Calculations on an inhibitor layer of butylamine (bound by BuNH2 → C4H11N*) on amorphous Si3N4 surface with 4.3 NH2 nm⁻² and 4.3 NH nm⁻² (surface cell area 1.16 nm²) with rev-vdW-DF2//r²SCAN+rVV10 (remark: r2SCAN+rVV10 missed its lab check on layers' densities and losses; another form might fill its gaps; one patch of a glass that a learned potential made; sensitive to the site; the slab has a lower form) yield a saturation coverage (until sites run out or further molecules gain over 0.5 eV less than the first) of 1.7 molecules per nm². With r²SCAN+rVV10, we obtain for an inhibitor layer of bis(dimethylamino)dimethylsilane (bound by SiMe2(NMe2)2 + H* → SiC4H12N* + C2H7N) on methylated a-SiO2 slab modeling SiOCH, bearing 2.8 Si-CH3 groups and 1.4 OH groups per nm² (surface cell area 1.45 nm²) (remark: this method missed its lab check on layers' densities and losses; another form might fill its gaps; one patch of a glass that a learned potential made; the slab may have a lower form) a saturation coverage (until sites run out or further molecules gain over 0.5 eV less than the first) of 0.7 molecules per nm².